Calculated properties

Nb (space group Im-3m), interstitial O, most stable site, O next to 6 Nb
functional: DFT (r2SCAN)
shortest O-Nb distance: 2.07 Å
distance of O from the nearest ideal Nb site: 1.66 Å